Calculated properties

With HSEsol, we obtain for rhombohedral CuScAl$_4$O$_8$ (space group R3m) an effective mass of electrons of 0.43 mₑ. With HSE06, we obtain for monoclinic CsHSe (space group Pm) an effective mass of electrons of 0.40 mₑ. Calculations on monoclinic ordered RbSi$_{0.5}$Ge$_{0.5}$H$_3$ (space group Pm) with LDA yield an effective mass of electrons of 0.96 mₑ. With PBEsol, we obtain for hexagonal RbKNaP (space group P6$_3$mc) an effective mass of electrons of 0.12 mₑ. Calculations on monoclinic Sc$_2$In$_3$AlN$_6$ (space group C2/m) with PBEsol yield an effective mass of electrons of 0.22 mₑ. Calculations on Pb2HgSSe2 (space group P3m1) with PBEsol yield an effective mass of electrons of 0.11 mₑ. With r2SCAN, we obtain for Hg2SiSeS3 (space group P1) an effective mass of electrons of 0.22 mₑ. Calculations on rhombohedral B$_5$P$_2$As$_2$Sb (space group R3m) with PBEsol yield an effective mass of electrons of 0.31 mₑ. Calculations on HfPt2O6 (space group P-31m) with PBEsol (remark: doubtful) yield an effective mass of electrons of 0.78 mₑ. With AM05, we obtain for Ac4N2SeO2 (space group C2/m) an effective mass of electrons of 0.43 mₑ. Calculations on monoclinic Cs$_2$TlInCl$_4$ (space group P2/m) with LDA yield an effective mass of electrons of 0.46 mₑ. Calculations on orthorhombic MgLa$_2$O$_4$ (space group Imma) with r2SCAN yield an effective mass of electrons of 0.52 mₑ. With EV93, we obtain for orthorhombic Li$_2$CaGeSe$_2$S$_2$ (space group Fmm2) an effective mass of electrons of 0.47 mₑ. Calculations on tetragonal BeAu$_2$SnS$_4$ (space group I$\bar{4}$) with AK13 yield an effective mass of electrons of 0.21 mₑ. Calculations on trigonal Ca$_2$ZnF$_6$ (space group P$\bar{3}$m1) with r2SCAN yield an effective mass of electrons of 0.55 mₑ. With WC, we obtain for monoclinic CaZn$_2$PBr$_3$ (space group Pm) an effective mass of electrons of 0.19 mₑ.